Simulation summary

crystal, space group, theory, mean intraband plasma frequency [eV]
Li5Al6H5, I4/mmm, "r2SCAN+rVV10, from the Fermi surface", 7.11
Zr2P3S, No. 129, "r2SCAN+rVV10, from the Fermi surface", 4.04
KWO3, Pm-3m, "r2SCAN, from the Fermi surface", 5.34
LaRu, No. 62, "r2SCAN, from the Fermi surface", 1.64
Nb6Cu5Ga2, No. 19, "r2SCAN, from the Fermi surface", 1.36
CaGe, No. 63, "r2SCAN, from the Fermi surface", 2.98
FeCu2P2, No. 12, "r2SCAN, from the Fermi surface", 3.73
Y5Ir3, No. 193, "r2SCAN, from the Fermi surface", 2.07
La3Ge2Cl3, No. 12, "r2SCAN+rVV10, from the Fermi surface", 2.07
ZrFeSi, Pnma, "r2SCAN, from the Fermi surface", 1.57
Sc2Mo3Si3, No. 87, "r2SCAN+rVV10, from the Fermi surface", 2.24
LaCu5PO, No. 129, "r2SCAN+rVV10, from the Fermi surface", 3.71
ordered CuTe0.25S0.75, No. 164, "r2SCAN+rVV10, from the Fermi surface", 3.60
Nb8Pd, No. 69, "PBEsol, from the Fermi surface", 6.25
Ir2MnGa, Fm-3m, "r2SCAN, from the Fermi surface", 4.51
Y4Ru2Te3, No. 12, "r2SCAN, from the Fermi surface", 2.85